Calculated properties

## potassium aluminum telluride (KAlTe$_{2}$) in P4$_{2}$/m
AM05 results
remark: doubtful: it includes the strain energy of another functional's geometry
heat of formation: -0.74 eV per atom